Calculations on the first transition state in the aqueous cleavage of the Si-H bond of Si(SiH3)(CH3)(OH)-H (a cluster model of silicon with carbon) by HF (3 further explicit waters, etchant at 1 mol/L, associative path; at this point: Si-F forms and 2 H transfers) with ωB97M-V/SMD//B3LYP-D4 yield a Si(central)–H(leaving) Wiberg index of 0.90, an IAO partial charge of the central Si of 1.08 e, a net atomic charge of the leaving H from IAO population analysis of -0.19 e and a WBI of the forming Si–F bond of 0.26. With ωB97M-V/SMD//B3LYP-D4, we obtain for the first transition state in the aqueous cleavage of the Si-H bond of SiH(SiH3)2-H (a cluster model of silicon) by HF2⁻ (1 further explicit water, etchant at 1 mol/L, associative path; at this point: Si-F forms) a Si(central)–H(leaving) Wiberg index of 0.83, an IAO partial charge of the central Si of 0.32 e, a net atomic charge of the leaving H from IAO population analysis of -0.24 e and a WBI of the forming Si–F bond of 0.16. Calculations on the first transition state in the aqueous oxidation of the Si-H bond of Si(SiH3)(SnH3)(OH)-H (a cluster model of SiGeSn) by peracetic acid (3 further explicit waters, etchant at 1 mol/L, multistep oxidation; at this point: Si-O forms and 2 H transfers) with ωB97M-V/SMD//B3LYP-D4 yield a Si(central)–H(leaving) Wiberg index of 0.88, an IAO partial charge of the central Si of 0.66 e, a net atomic charge of the leaving H from IAO population analysis of -0.16 e and a WBI of the forming Si–O bond of 0.34. Calculations on Si(SiH3)(PH2)(OH)–H in an aqueous environment (prior to attack on the bond marked by the dash) with ωB97M-V/SMD//B3LYP-D4 yield a Si(central)–H(leaving) Wiberg index of 0.89, an IAO partial charge of the central Si of 0.83 e, a net atomic charge of the leaving H from IAO population analysis of -0.17 e, a highest occupied MO energy of -9.307 eV and a lowest virtual orbital energy εL (possibly a diffuse state) of 0.944 eV. Calculations on the intermediate in the aqueous cleavage of the Si-H bond of SiH(GeH3)F-H (a cluster model of SiGe) by HF (3 further explicit waters, etchant at 1 mol/L, associative path; at this point: adduct) with ωB97M-V/SMD//B3LYP-D4 yield a Si(central)–H(leaving) Wiberg index of 0.90, an IAO partial charge of the central Si of 1.00 e and a net atomic charge of the leaving H from IAO population analysis of -0.20 e. With ωB97M-V/SMD//B3LYP-D4, we obtain for the intermediate in the aqueous cleavage of the Si-H bond of Si(OH)2F-H by HF2⁻ (3 further explicit waters, etchant at 1 mol/L, associative path; at this point: adduct) a Si(central)–H(leaving) Wiberg index of 0.82, an IAO partial charge of the central Si of 1.72 e and a net atomic charge of the leaving H from IAO population analysis of -0.26 e. With ωB97M-V/SMD//B3LYP-D4, we obtain for the first transition state in the aqueous cleavage of the Si-H bond of Si(GeH3)2(SiH3)-H (a cluster model of SiGe) by HF2⁻ (3 further explicit waters, etchant at 1 mol/L, associative path; at this point: Si-F forms and 2 H transfers) a Si(central)–H(leaving) Wiberg index of 0.92, an IAO partial charge of the central Si of 0.33 e, a net atomic charge of the leaving H from IAO population analysis of -0.13 e and a WBI of the forming Si–F bond of 0.20. Calculations on the first transition state in the aqueous cleavage of the Si-H bond of Si(OSiH3)3-H (a cluster model of silicon's native oxide) by HF with H3O⁺ (3 further explicit waters, etchant at 1 mol/L, its parts already together, associative path; at this point: Si-F forms and 2 H transfers) with ωB97M-V/SMD//B3LYP-D4 yield a Si(central)–H(leaving) Wiberg index of 0.84, an IAO partial charge of the central Si of 1.63 e, a net atomic charge of the leaving H from IAO population analysis of -0.20 e and a WBI of the forming Si–F bond of 0.26. With ωB97M-V/SMD//B3LYP-D4, we obtain for the intermediate in the aqueous cleavage of the Si-H bond of Si(GeH3)(SiH3)(OH)-H (a cluster model of SiGe) by HF (3 further explicit waters, etchant at 1 mol/L, associative path; at this point: adduct) a Si(central)–H(leaving) Wiberg index of 0.87, an IAO partial charge of the central Si of 0.97 e, a net atomic charge of the leaving H from IAO population analysis of -0.19 e and a Wiberg index of the Si–F bond just formed of 0.38. With ωB97M-V/SMD//B3LYP-D4, we obtain for the first transition state in the aqueous cleavage of the Si-H bond of Si(GeH3)F2-H (a cluster model of SiGe) by HF2⁻ (3 further explicit waters, etchant at 1 mol/L, associative path; at this point: Si-F forms) a Si(central)–H(leaving) Wiberg index of 0.88, an IAO partial charge of the central Si of 1.35 e, a net atomic charge of the leaving H from IAO population analysis of -0.19 e and a WBI of the forming Si–F bond of 0.15. Calculations on the second transition state in the aqueous oxidation of the Si-H bond of Si(GeH3)F2-H (a cluster model of SiGe) by peracetic acid (3 further explicit waters, etchant at 1 mol/L, multistep oxidation; at this point: H-O forms, Si-H breaks, O-O breaks and H transfer) with ωB97M-V/SMD//B3LYP-D4 yield a Si(central)–H(leaving) Wiberg index of 0.59, an IAO partial charge of the central Si of 1.43 e and a net atomic charge of the leaving H from IAO population analysis of -0.19 e.